formula	space group	case	theory	remark	result
LaHfSbO6 (11-20) surface	P312, No. 149	thickness t = 8.1 Å	PBEsol	-	E_vac − E_CBM 4.26 eV
KLi2LuSb2	P-3m1	-	rMS-RPBEl	-	theoretical max. energy gap near EF 0.735 eV; theoretical HOMO-LUMO gap 0.735 eV
Y8Te	P-62m, No. 189	Lu replacing Y (12-fold site), site fraction 1/24	PET-OMat-S (machine-learned potential)	-	substitution energy 0.09 eV
FeCo4Ge	C2/m, No. 12	-	HSE06	-	theoretical energy band gap 0.00 eV
InSn3Te4	P4/mmm	Ga substituting for Sn (site 1 of 2), 1 in 12	r2SCAN+SOC	doubtful: it includes the strain energy of another functional's geometry	substitution energy 0.07 eV
Ga4Al4As5Sb3	P3m1, No. 156	Sn replacing Ga (site 2 of 4), site fraction 1/12	r2SCAN	-	lattice constant a 4.157 Å; unit-cell parameter c 27.30 Å; mean dopant-site bond length (CN = 4) 2.699 Å; per-atom volume change ΔV/V0 1.355 %
RuRhNi3	Cm, No. 8	-	PET-OMat-S (machine-learned potential)	-	enthalpy of formation 0.05 eV atom⁻¹
NH4At	P-43m	(110) surface, 12.3 Å film	HSE06	-	VBM depth below vacuum 5.45 eV
Nb2AuC	R-3m, No. 166	-	LDA	-	average DOS within approximately ±0.4 eV of the Fermi level 0.513 states/eV per atom
BaAgF5	P-1, No. 2	neutral F monovacancy (site 3 of 5), periodic cell with 28 atoms	r2SCAN	-	net spin magnetisation per cell 1 Bohr magnetons
GeS2	I-42d, No. 122	Ir replacing Ge, 10% Ir-doped	TASK	-	net spin magnetisation per cell 1 Bohr magnetons; largest single-site spin moment (m_max) 0.513 Bohr magnetons
SrPdF6	R-3m	-	SevenNet-l3i5 (machine-learned potential)	-	elastic stiffness coefficient c44 20.86 GPa; Voigt-Reuss-Hill Poisson ratio ν_VRH 0.391; isotropic aggregate VP 3.767 km/s; speed of sound (shear waves, polycrystal) 1.593 km/s; ΘD (elastic) 223.2 K